DFT results

DFT (LDA) run on β-Ga2O3 [C2/m] finished: calculated band gap = 2.26 eV; vs experiment: band gap 4.9 eV (bulk)